DFT results

Formula, Space group, System, Theory, E_vac − E_CBM [eV]
CsO4Br, I41/amd, "(001) surface, 11.1 Å film", GGA-PBEsol, 3.86